Simulation summary

Formula	Symmetry	Case	experiment	Functional	Remark	Result
Mg3ZrIr4	No. 229	-	-	r²SCAN	-	lattice parameter a 6.280 Å; density 12.51 g/cc; average distance from each atom to its closest neighbor 2.719 Å
ordered Mg0.8Zn0.2O	No. 139	-	-	GGA-PBEsol	-	directionally averaged hole effective mass (harmonic mean) 0.828 mₑ; Voigt–Reuss–Hill shear modulus 113.5 GPa; Hill-averaged Young's modulus 277.3 GPa; elastic modulus C11 328.3 GPa; elastic modulus C12 63.82 GPa
SrMn2As2	P-3m1	on the lattice of SrMn2P2	-	GGA-PBEsol	-	lowest optical phonon frequency at Γ (imaginary shown as negative) 117.0 cm⁻¹
Zn2Pt5Cu	No. 139	-	-	PET-OMAD-S (machine-learned potential)	-	lowest optical phonon frequency at Γ (imaginary shown as negative) 41.25 cm⁻¹
MgCu2SiSe4	No. 31	applied [010]–[100] shear of +4.5%	-	GGA-PBEsol	-	lowest optical phonon frequency at Γ (imaginary shown as negative) 40.98 cm⁻¹
PdSb2	No. 225	-	PdSb2 (Pa-3): band gap 0 eV (a metal, no gap)	WC	-	calculated band gap E_g 0.00 eV
Sr2CuInO3S	No. 129	(001) plane strained biaxially by +0.8%	-	HSE	without LO-TO splitting	highest phonon wavenumber at q = 0 (without LO–TO splitting) 626 cm⁻¹
MgAl2Se4	No. 111	-	-	EV93	-	CBM effective mass 0.26 mₑ
FeIr3	P2/m	-	-	PBEsol+SOC	-	DOS near E_F (about ±0.4 eV) 1.055 states/eV per atom; largest local spin magnetic moment μ_spin 2.633 Bohr magnetons; largest single-atom μ_orb (magnitude) 0.096 Bohr magnetons
alpha-NaFeO2-type SrHfN2	-	(0001) plane strained biaxially by +2%	-	CHGNet 0.3.0 (machine-learned potential)	-	E_strained − E_unstrained 10.25 meV/atom; average in-plane stress (tensile positive) 5.574 GPa
gamma TiAl	-	uniaxial strain ∥ [001]: -2%	-	HISS	-	DOS near E_F (about ±0.2 eV) 0.505 states/eV per atom; average Fermi velocity 5.964 10⁵ m/s; E_strained − E_unstrained 3.301 meV/atom; uniaxial stress (+ tensile, − compressive) -2.532 GPa
TaVC	Cm	-	-	PBEsol+DMFT	-	largest long-lived d-shell local moment in the paramagnetic state 0.118 Bohr magnetons; max. d-shell μ_inst 1.793 Bohr magnetons; mass enhancement m*/m 1.146
Ta2NbAsB2	No. 38	-	-	GGA-PBEsol	-	lowest optical phonon frequency at Γ (imaginary shown as negative) 70.86 cm⁻¹
Cs2NiF5	No. 123	uniaxial strain ∥ [001]: -1.2%	-	HSE	-	net magnetic moment μ 0.00 Bohr magnetons per atom
CsRbAuI	No. 216	-	-	GGA-PBEsol	-	formation energy per atom -0.88 eV/atom
In3B2P2As3	No. 160	-	-	MACE-MPA-0 (machine-learned potential)	without LO-TO splitting	highest phonon wavenumber at q = 0 (without LO–TO splitting) 550 cm⁻¹